1. monoclinic C4H11NO4 [No. 4]: r2SCAN+rVV10 average QTAIM charge of C 0.65 e, average QTAIM charge of H 0.33 e, average QTAIM charge of O -1.26 e, average QTAIM charge of N -1.16 e
2. monoclinic CaGe2VO6 [No. 15]: r2SCAN+U absolute value of eQV_zz/h at the germanium nucleus 53.5 MHz, highest Ge NQR frequency 8.65 MHz, EFG V_zz (V) 0.51 ×10²¹ V/m², η_Q(V) 0.57, absolute value of eQV_zz/h at the vanadium nucleus 0.645 MHz, highest V NQR frequency 0.134 MHz
3. rhombohedral Ca6Cr2N6H [No. 148]: r²SCAN stiffness coefficient c15 -1.5 GPa
4. tetragonal Ba2Pd4AgGe3 [No. 115]: r²SCAN EFG V_zz (Ba) -2.45 ×10²¹ V/m², η_Q(Ba) 0.76, absolute value of eQV_zz/h at the barium nucleus 14.0 MHz, highest Ba NQR frequency 7.62 MHz, EFG V_zz (Ag) 5.89 ×10²¹ V/m², η_Q(Ag) 0.00
5. monoclinic K2Tl2MnCl6 [No. 12]: r2SCAN+U+rVV10 shifted to the HSE06 gap E_onset (direct absorption, α = 1/μm) 4.47 eV, theoretical offset of the absorption onset above the band gap 0.09 eV, E_onset (direct absorption, α = 10/μm) 5.22 eV, direct contribution to the absorption coefficient at 589 nm 0.00 per μm, ideal solar conversion efficiency of a 0.5 micron thick PV cell without phonon-assisted absorption 0.0 %
6. tetragonal EuPt2H6 [No. 123]: r²SCAN R at λ = 450 nm 60 %, R at λ = 550 nm 83 %, R at λ = 633 nm 86 %, R at λ = 650 nm 86 %
7. orthorhombic Sc5Ga2Sn2 [No. 64]: r²SCAN average QTAIM charge of Sc 1.47 e, average QTAIM charge of Ga -1.88 e, average QTAIM charge of Sn -1.79 e
8. Ba3CrN4 [Pnma]: r²SCAN hole eff. mass (a direction) 1.3 m₀, m*_h,b 2.1 m₀, effective mass of holes in the c direction 4.2 m₀
9. Hf3Au2Ga4 [C2/m]: r²SCAN 4p-projected electron count per Ga site in the occupied bands 2.4, DOS-weighted average of E − E_F over occupied Ga 4p states -3.79 eV
10. trigonal NaCrVF6 [No. 163]: r2SCAN+U avg. Bader vol. (Na) 8.3 Å^3, avg. Bader vol. (Cr) 7.6 Å^3, avg. Bader vol. (V) 10.8 Å^3, avg. Bader vol. (F) 14.8 Å^3
11. Mg2Au [Pnma]: r²SCAN ρ × λ (worst axis) 12.4 ×10⁻¹⁶ Ω m²
12. orthorhombic Ta2Cr2CoNi [No. 38]: r²SCAN intraband plasma frequency 2.24 eV, v_F,rms 1.66 ×10⁵ m/s, λ × ρ_0 18.0 ×10⁻¹⁶ Ω m², ħω_p,min 2.19 eV, largest intraband plasma frequency 2.34 eV, ρ × λ (best axis) 15.9 ×10⁻¹⁶ Ω m²
13. Re2C [P63/mmc]: r²SCAN Im ε_inter at ħω = 0.5 eV 3.1, Im ε_inter at ħω = 0.75 eV 4.8, Im ε_inter at ħω = 1 eV 7.0, Im ε_inter at ħω = 1.25 eV 9.5, Im ε_inter at ħω = 1.5 eV 16, Im ε_inter at ħω = 2 eV 15
14. tetragonal BaNiSn2Ge [No. 107]: r²SCAN theoretical electronic band gap E_g with SOC included 0.00 eV
15. tetragonal LaIrIn4Ga [No. 123]: r²SCAN modulus of rigidity (G) 44.2 GPa, tensile modulus 111 GPa, lateral contraction ratio ν 0.26, volumetric mass density 8.70 g/cm³, bulk modulus −V(∂P/∂V) 77.3 GPa, A^U 0.11
16. monoclinic LiTlNd2Mo4O16 [No. 15]: r²SCAN modulus of rigidity (G) 23.9 GPa, tensile modulus 61.8 GPa, lateral contraction ratio ν 0.29, volumetric mass density 5.59 g/cm³, bulk modulus −V(∂P/∂V) 46.1 GPa, A^U 0.97